ZrVMo14 (space group Cmmm) | DFT-r2SCAN | imaginary dielectric function ε_2 (interband only) at 3 eV 23 | imaginary dielectric function ε_2 (interband only) at 5 eV 16
MnIr3Al2 (space group No. 123) | DFT-r2SCAN | ε_1 at 633 nm 3.4 | dielectric loss factor ε″ at 633 nm wavelength 17
SrCa2SnSe4 (space group No. 10), 119Sn Mössbauer spectrum | r2SCAN+rVV10 | Sn isomer shift δ (vs. CaSnO3 or SnO2) 4.01 mm/s | electric quadrupole splitting at the tin nucleus -0.03 mm/s | V_zz(Sn) 0.31 ×10²¹ V/m² | asymmetry parameter of the electric field gradient at Sn 0.37
post-perovskite sodium magnesium trifluoride | r2SCAN shifted to the HSE06 gap | threshold energy for direct absorption of 1 per micrometer 9.30 eV | calculated offset of the absorption onset above the band gap 0.05 eV | threshold energy for direct absorption of 10 per micrometer 9.80 eV | direct contribution to the absorption coefficient at 589 nm 0.00 per μm | theoretical maximum power conversion efficiency of a 0.5 μm thick solar cell from direct absorption 0.0 %